{"compound": "rubidium hydroxide", "space_group": "P2_1/m", "method": "r2SCAN", "mean electron mass [electron masses]": 0.45}
{"compound": "Ag2Zn(CO3)2", "space_group": "R-3", "method": "r2SCAN", "r2SCAN gap without the coupling [eV]": 1.83}